First-principles data

Within GGA-PBEsol, Se substituting for Te (site 2 of 2) in ScTe (P63/mmc) (1 in 16) is found to have a density of electronic states g(E) within roughly 0.4 eV on either side of the Fermi level of 0.643 states/eV per atom.

MoPb<sub>3</sub>O<sub>8</sub> (Immm, #71) was studied in GGA-PBEsol, where its density of electronic states g(E) within roughly 0.4 eV on either side of the Fermi level equals 0.228 states/eV per atom.

Within r²SCAN, Au substituting for Cu in Ni2CuBi4 (P21/m) (1 in 4) (remark: doubtful: the cells may differ in a second way, such as a distortion that only some of them made, so their differences needn't come from the stated change) is found to have a density of electronic states g(E) within roughly 0.4 eV on either side of the Fermi level of 0.356 states/eV per atom.

A substitutional Ge impurity at the C site (Ge<sub>C</sub>) (site 2 of 8) in WSi<sub>7</sub>C<sub>8</sub> (Pm, #6) (1 out of 16) was studied in r2SCAN+SOC, where its density of electronic states g(E) within roughly 0.4 eV on either side of the Fermi level equals 0.152 states/eV per atom.

Within HISS, a substitutional Ni impurity at the Pt site (Ni<sub>Pt</sub>) in Y<sub>3</sub>Pt<sub>2</sub>AuZn<sub>3</sub> (P31m, #157) (1 out of 6) is found to have a density of electronic states g(E) within roughly 0.4 eV on either side of the Fermi level of 0.540 states/eV per atom.

Within HSE, the neutral Si vacancy (V<sub>Si</sub>) in MoGeSi (P4/nmm, #129) (supercell of 24 atoms) is found to have a density of electronic states g(E) within roughly 0.4 eV on either side of the Fermi level of 0.239 states/eV per atom.

Within r²SCAN, a substitutional Sc impurity at the In site (Sc<sub>In</sub>) in Ni<sub>3</sub>InN (Pm-3m, #221) (1 out of 8) is found to have a density of electronic states g(E) within roughly 0.4 eV on either side of the Fermi level of 0.418 states/eV per atom.

Sr<sub>7</sub>Pd<sub>2</sub>Ag<sub>2</sub> (Imm2, #44) was studied in SOGGA, where its density of electronic states g(E) within roughly 0.4 eV on either side of the Fermi level equals 0.607 states/eV per atom.

Within GGA-PBEsol, the neutral Se vacancy (V<sub>Se</sub>) (next to 2 Cr and 1 Mn) in a sheet of CrMnSe<sub>4</sub> (supercell of 36 atoms) is found to have a density of electronic states g(E) within roughly 0.4 eV on either side of the Fermi level of 0.489 states/eV per atom, a spin polarization near the Fermi level of 31.12 %, a total spin moment per cell of 31.68 Bohr magnetons and a maximum site-projected spin moment of 3.038 Bohr magnetons.

Within AM05, a neutral Sc-on-Ga antisite defect (Sc<sub>Ga</sub>) (site 2 of 3) in Sc<sub>6</sub>InGa<sub>5</sub> (Immm, #71) (supercell of 24 atoms) is found to have a density of electronic states g(E) within roughly 0.4 eV on either side of the Fermi level of 0.779 states/eV per atom.

Within r2SCAN+SOC, Ta substituting for Hf in HfZrN2 (P-6m2) (25% Ta) is found to have a density of electronic states g(E) within roughly 0.4 eV on either side of the Fermi level of 0.279 states/eV per atom.

RuRh<sub>4</sub> (C2/m, #12) was studied in r²SCAN, where its density of electronic states g(E) within roughly 0.4 eV on either side of the Fermi level equals 1.183 states/eV per atom, its shear modulus (VRH average) equals 175.1 GPa, its polycrystalline Young's modulus (Hill) equals 437.9 GPa, its Voigt-Reuss-Hill Poisson ratio ν<sub>VRH</sub> equals 0.251, its aggregate compressional wave velocity V<sub>P</sub> equals 6.500 km s⁻¹ and its polycrystalline transverse sound velocity equals 3.750 km s⁻¹.